DFT results

formula & case & functional & remark & E$_{removal}$ (easiest site found, any ligands from the surface) [eV] \\
\hline
Cl-adsorbed Si(111) (θ = 3.9 Cl/nm², clean starting surface: 2×2 with adatoms and rest atoms) & removal of one surface atom as SiCl4(g), A = 1.53 nm² per surface cell & r²SCAN+rVV10 & not checked against measurements; an upper bound & 4.79 \\